compound; space group; functional; remark; result
PbGe₂SiO₈; C2, #5; DFT-PBE; doubtful; hole effective mass mh* harmonically averaged over directions 4.553 m₀
NbTaS₅; I4mm, #107; DFT-PBE; -; DOS within ~0.2 eV of EF 0.447 states/eV per atom